Calculated properties

ZB GaN containing 4.17% strontium and 4.17% hafnium (cation basis), stress-free, one quasi-random Ga44Sr2Hf2N48 cell
functional: r2SCAN+rVV10
ECN(Ga): 4.0
average first-shell bond length of Ga: 1.952 Å
ECN(Hf): 4.0
average first-shell bond length of Hf: 2.041 Å
ECN(Sr): 4.0
average first-shell bond length of Sr: 2.341 Å